[DFT-PBE] Ti, (10-10) film, about 14 Å thick, with Mo for the outermost Ti: workfunction = 4.3 eV